First-principles data

Q: What does GGA-PBEsol give for Ba2AgGa intermetallic (R3m, No. 160)?
A: The elastic constant C33 is 11.41 GPa, the elastic constant C44 is 3.80 GPa, the Poisson's ratio (Hill average) is 0.296, the longitudinal speed of sound in a polycrystal is 2.201 km/s, the transverse speed of sound in a polycrystal is 1.185 km/s and the elastic Debye temperature is 116.1 K.

Q: What does r²SCAN give for tetragonal PtO?
A: The elastic constant C33 is 365.1 GPa, the elastic constant C44 is 39.71 GPa, the highest zone-centre vibration of the computed cell is 640.3 cm⁻¹, the Poisson's ratio (Hill average) is 0.404, the longitudinal speed of sound in a polycrystal is 4.470 km/s and the transverse speed of sound in a polycrystal is 1.796 km/s.

Task: estimate the GGA-PBEsol result for V4ZnInN2 (P-6m2).
Answer: elastic constant C33 294.2 GPa, elastic constant C44 107.7 GPa, Poisson's ratio (Hill average) 0.249, longitudinal speed of sound in a polycrystal 6.700 km/s, transverse speed of sound in a polycrystal 3.874 km/s and elastic Debye temperature 558.4 K

Q: What does GGA-PBEsol give for Zr3In3Al2 intermetallic (P-62m, No. 189)?
A: The elastic constant C33 is 141.5 GPa, the elastic constant C44 is 92.75 GPa, the Poisson's ratio (Hill average) is 0.262, the longitudinal speed of sound in a polycrystal is 5.020 km/s, the transverse speed of sound in a polycrystal is 2.852 km/s and the elastic Debye temperature is 345.1 K.

Q: What does GGA-PBEsol give for Fr5HCl4 (I4/m, No. 87)?
A: The elastic constant C33 is 31.56 GPa, the elastic constant C44 is 3.43 GPa, the Poisson's ratio (Hill average) is 0.290, the longitudinal speed of sound in a polycrystal is 2.050 km/s, the transverse speed of sound in a polycrystal is 1.116 km/s and the elastic Debye temperature is 106.8 K.

Task: estimate the GGA-PBEsol result for Ca4AgZn intermetallic (P4/mmm, No. 123).
Answer: elastic constant C33 43.59 GPa, elastic constant C44 16.93 GPa, Drude plasma energy (mean over directions) 4.194 eV, Drude plasma energy (in the basal plane) 4.120 eV, Drude plasma energy (along c) 4.340 eV and resistivity times mean free path, ρλ (mean over directions) 14.63 10⁻¹⁶ Ω m²

Q: What does GGA-PBEsol give for Au2In3Sn intermetallic (R3m, No. 160)?
A: The elastic constant C33 is 101.8 GPa, the elastic constant C44 is 20.72 GPa, the Drude plasma energy (mean over directions) is 6.549 eV, the Drude plasma energy (in the basal plane) is 6.514 eV, the Drude plasma energy (along c) is 6.619 eV and the resistivity times mean free path, ρλ (mean over directions) is 12.35 10⁻¹⁶ Ω m².

Task: estimate the GGA-PBEsol result for Ti3SnN2 (titanium tin nitride) (P63/mmc, No. 194).
Answer: elastic constant C33 313.2 GPa, elastic constant C44 110.7 GPa, Poisson's ratio (Hill average) 0.267, longitudinal speed of sound in a polycrystal 6.892 km/s, transverse speed of sound in a polycrystal 3.885 km/s and elastic Debye temperature 556.5 K

Task: estimate the GGA-PBEsol result for TiRuGe (titanium ruthenium germanide) (P-62m, No. 189).
Answer: elastic constant C33 250.0 GPa, elastic constant C44 92.31 GPa, Poisson's ratio (Hill average) 0.319, longitudinal speed of sound in a polycrystal 6.134 km/s, transverse speed of sound in a polycrystal 3.161 km/s and elastic Debye temperature 430.3 K

Task: estimate the GGA-PBEsol result for CaSc2Ni3 (P4/mmm).
Answer: elastic constant C33 140.6 GPa, elastic constant C44 36.41 GPa, Poisson's ratio (Hill average) 0.316, longitudinal speed of sound in a polycrystal 5.107 km/s, transverse speed of sound in a polycrystal 2.650 km/s and elastic Debye temperature 347.1 K

Task: estimate the GGA-PBEsol result for KAuH3 (potassium gold hydride) (I4/mmm, No. 139).
Answer: elastic constant C33 44.95 GPa, elastic constant C44 16.31 GPa, Poisson's ratio (Hill average) 0.215, longitudinal speed of sound in a polycrystal 2.651 km/s, transverse speed of sound in a polycrystal 1.598 km/s and elastic Debye temperature 221.0 K

Task: estimate the GGA-PBEsol result for MgHg2Zn3Se6 (P3m1).
Answer: elastic constant C33 101.7 GPa, elastic constant C44 15.81 GPa, Poisson's ratio (Hill average) 0.347, longitudinal speed of sound in a polycrystal 3.647 km/s, transverse speed of sound in a polycrystal 1.764 km/s and elastic Debye temperature 201.7 K